formula	system	functional	remark	result
reaction Ti(cyclo[CCHCHCHCH])Cl3* → TiCl3* + cyclo[CCHCHCHCH]* on Si-terminated TiSi(210) (axes b < c < a)	-	harmonic transition-state theory on RPBE//rev-vdW-DF2	a bond is so stretched that an adsorbate may be little more than its pieces	log10(kf/s⁻¹) at 200 °C 12.7; log10(kf/s⁻¹) at 300 °C 12.8; log10(kf/s⁻¹) at 400 °C 12.8
the reaction CHOH* → CH* + OH* on Mo/N-terminated β-Mo2N(001)	-	harmonic transition-state theory on RPBE//rev-vdW-DF2	the program warned about an electronic state; the saddle has no imaginary mode on a rigid slab	log10(kf/s⁻¹) at 200 °C 11.3; log10(kf/s⁻¹) at 300 °C 11.6; log10(kf/s⁻¹) at 400 °C 11.8
step NH3* + F* → NH2* + HF* on the Al-terminated (001) facet of the θ phase of CuAl2	-	harmonic transition-state theory on RPBE//rev-vdW-DF2	-	common logarithm of the rate constant of the forward reaction in s⁻¹ per site, at 200 °C and unit coverages -5.8; common logarithm of the rate constant of the forward reaction in s⁻¹ per site, at 300 °C and unit coverages -2.7; common logarithm of the rate constant of the forward reaction in s⁻¹ per site, at 400 °C and unit coverages -0.5; log10 of the reverse rate coefficient in s⁻¹ per surface site at 300 °C, for unit coverages of the reacting species 8.0
POF3(ads) → PF3(ads) + O(ads) on the Ru(0001) surface	-	harmonic transition-state theory on optB88-vdW//rev-vdW-DF2	the same calculation in rev-vdW-DF2 missed its lab check on barriers	log10(kf/s⁻¹) at 200 °C 12.7; log10(kf/s⁻¹) at 300 °C 12.7; log10(kf/s⁻¹) at 400 °C 12.7; log10 of the reverse rate coefficient in s⁻¹ per surface site at 300 °C, for unit coverages of the reacting species 2.5; log10 γ at 300 °C, γ = reaction probability per gas-surface collision 0.0
COOH(ads) → CO2(ads) + H(ads) on the Rh(211) surface	-	harmonic transition-state theory on RPBE//rev-vdW-DF2	-	log10(kf/s⁻¹) at 200 °C 4.1; log10(kf/s⁻¹) at 300 °C 5.7; log10(kf/s⁻¹) at 400 °C 6.8; log10 of the reverse rate coefficient in s⁻¹ per surface site at 300 °C, for unit coverages of the reacting species 7.3
SiH3Br(a) → SiH3(a) + Br(a) on the Si-terminated (112) face of the tetragonal polymorph of MoSi2	-	harmonic transition-state theory on rev-vdW-DF2	this method missed its lab check on barriers	log10(kf/s⁻¹) at 200 °C 9.3; log10(kf/s⁻¹) at 300 °C 9.7; log10(kf/s⁻¹) at 400 °C 10.0; log10 of the reverse rate coefficient in s⁻¹ per surface site at 300 °C, for unit coverages of the reacting species -1.1; log10 γ at 300 °C, γ = reaction probability per gas-surface collision -2.4
reaction Ir(acac)3* → Ir(CH3C(O)CC(CH3)O)(acac)2* + H* on Ir(111) precovered with 15.5 Si per nm²	1.61 nm² cell, acac: acetylacetonate	harmonic transition-state theory on RPBE//rev-vdW-DF2	the reactant is unbound in this method, so this means little	log10(kf/s⁻¹) at 200 °C -16.5; log10(kf/s⁻¹) at 300 °C -11.8; log10(kf/s⁻¹) at 400 °C -8.5
CH3CH(ads) → CH2CH(ads) + H(ads) on the Mo(111) surface	-	harmonic transition-state theory on rev-vdW-DF2	this method missed its lab check on barriers	log10(kf/s⁻¹) at 200 °C 10.7; log10(kf/s⁻¹) at 300 °C 10.9; log10(kf/s⁻¹) at 400 °C 11.1; log10 of the reverse rate coefficient in s⁻¹ per surface site at 300 °C, for unit coverages of the reacting species 7.0